Simulation summary

Task: estimate the r2SCAN result for ZrTiN2 (R-3m).
Answer: average Bader volume per Zr atom 11.0 Å^3, average Bader volume per Ti atom 8.1 Å^3 and average Bader volume per N atom 12.0 Å^3

Task: estimate the r2SCAN result for SrCuZn(PO4)2 (P-1, no. 2).
Answer: elastic constant C44 56.3 GPa, elastic constant C55 45.8 GPa, elastic constant C66 51.4 GPa, elastic constant C14 8.8 GPa, elastic constant C15 25.6 GPa and elastic constant C16 9.1 GPa

Task: estimate the r2SCAN result for the magnesium ruthenium phosphide Mg2Ru5P3 (Cmc2_1, no. 36).
Answer: ruthenium 4d occupation number per atom 7.4, barycentre of the filled part of the Ru 4d band referenced to the Fermi energy -2.74 eV, phosphorus 3p occupation number per atom 3.5 and barycentre of the filled part of the P 3p band referenced to the Fermi energy -5.48 eV

Task: estimate the r2SCAN+U+rVV10 result for CsCuMn2I8 (P-3).
Answer: net spin moment 0.67 Bohr magnetons per atom

Task: estimate the r2SCAN result for Pr2SbO5F (P2_1/c, no. 14).
Answer: elastic constant C44 66.7 GPa, elastic constant C55 48.7 GPa, elastic constant C66 72.9 GPa, elastic constant C15 14.9 GPa, elastic constant C25 -14.7 GPa and elastic constant C35 10.5 GPa

Q: What does r2SCAN give for CaAg3Zn2 intermetallic (Cmcm, no. 63)?
A: The reflectance at 450 nm is 69 %, the reflectance at 550 nm is 74 %, the reflectance at 633 nm is 73 % and the reflectance at 650 nm is 73 %.

Task: estimate the r2SCAN result for Mg2Zn5Ga3 intermetallic (Ibam, no. 72).
Answer: Vzz(Mg) 0.65 ×10²¹ V/m², electric field gradient asymmetry η at the magnesium nucleus 0.11, magnitude of the Mg quadrupole coupling constant 3.11 MHz and frequency of the uppermost Mg NQR line 0.930 MHz

Task: estimate the r2SCAN result for Ti2Rh3Zn2 intermetallic (C2/m, no. 12).
Answer: reflectance at 450 nm 52 %, reflectance at 550 nm 49 %, reflectance at 633 nm 51 % and reflectance at 650 nm 51 %

Q: What does r2SCAN+U shifted to the HSE06 gap give for the cesium sodium vanadium fluoride Cs3Na2VF9 (C2/m, no. 12)?
A: The optical absorption edge at 1 μm⁻¹ (direct transitions only) is 4.13 eV, the computed absorption threshold measured from the band-gap energy is 0.76 eV, the optical absorption edge at 10 μm⁻¹ (direct transitions only) is 6.39 eV, the α_dir(589 nm) is 0.00 per μm and the ideal solar conversion efficiency of a 0.5 micron thick PV cell without phonon-assisted absorption is 0.1 %.

Task: estimate the HSE06 result for AgSnO(AsO4) (C2/c).
Answer: computed electronic band gap 2.30 eV

Q: What does r2SCAN give for CaPdZn (Pnma)?
A: The free-carrier plasma energy without interband screening is 4.91 eV, the minimum Drude plasma frequency over polarization directions is 4.45 eV, the lowest plasmon energy is 6.81 eV, the quasi-static Q_LSPR (−ε1/ε2) at 633 nm is 0.54, the solar energy absorption of an opaque layer is 34 % and the visible transmittance T_vis at a film thickness of 10 nm is 31 %.

Task: estimate the r2SCAN+rVV10 result for the mercury iodide Hg4I (C2/m, no. 12).
Answer: absorption cross section per unit volume of a small sphere in water from 400 to 700 nm 11 μm²/μm³ and absorption cross section per unit volume of a small sphere in water from 700 to 1350 nm 6.3 μm²/μm³